Ta2ZnBr2Cl4 [C2/m] by r2SCAN+D3(BJ) → ΔE_mix vs. C2/m Ta2ZnBr6 and C2/m Ta2ZnCl6 13.52 meV atom⁻¹